Simulation summary

- BaPbMnO4 [I4mm, no. 107]: PBEsol (remark: doubtful: it relaxed to a cell whose proportions differ from the given one's by over 8%) largest atomic spin magnetic moment 2.529 Bohr magnetons
- Fe7Sn7F34 [C2/m, no. 12], same cell size and shape as Fe7Pb7F34: LDA largest atomic spin magnetic moment 4.078 Bohr magnetons
- CsVCl3 (cesium vanadium trichloride) [P63/mmc, no. 194], biaxially strained by +0.5% in the (0001) plane: HSE06 (remark: doubtful: the run may have ended in a false, metastable or unconverged electronic or spin state) largest atomic spin magnetic moment 2.093 Bohr magnetons [experiment: unstrained CsVCl3 (CsNiCl3 type, P63/mmc): ordered moment 1.9 μB (single crystal, for V, extrapolated to 0 K)]
- Mn2Hg2OF6 [Fd-3m, no. 227]: PBE+U largest atomic spin magnetic moment 4.600 Bohr magnetons